DFT results

ordered MoSe0.75Te1.25 (Pm) was studied in r²SCAN+D3(BJ), where its formation energy equals -0.4 eV/atom. Within EAM (force field), Pd3Fe (C2/m) is found to have a lowest optical phonon at the zone centre (negative if imaginary) of 96.13 cm⁻¹.